DFT (r2SCAN) gives an O atom (neighbours Ga at 1.82 Å (which has 3 O), Zn at 1.95 Å (4 O), In at 2.18 Å (6 O); 2.9 Å from the defect) at interstitial H (charge -1; as H on metal; nearest metals Ga at 1.6 Å, Ga at 2.3 Å, In at 2.5 Å, Ga at 3.0 Å and Ga at 3.2 Å) in InGaZnO4 quenched into the amorphous state at 270 K ps⁻¹ (remark: such values missed their lab check; a learned potential made the glass; usually not the lowest form at this charge) a quadrupole coupling C_Q of ¹⁷O of 6.15 MHz and a field-gradient asymmetry η of 0.28.